First-principles data

amorphous InGaZnO<sub>4</sub> generated with a cooling rate of 3 K/ps, In atom (bonded to 6 O; 3.87 Å from the defect) at an O vacancy holding two H (charge +2; as one H on metal and a hydroxyl; the missing O was bonded to 1 In, 1 Ga and 1 Zn; nearest metals In at 2.0 Å, Ga at 2.0 Å, Zn at 2.5 Å, Zn at 2.9 Å and Ga at 2.9 Å) | HSE06 on r2SCAN geometries (remark: such values missed their lab check, which had only other elements; a learned potential made the glass) | ¹¹⁵In NQCC (C_Q): 173 MHz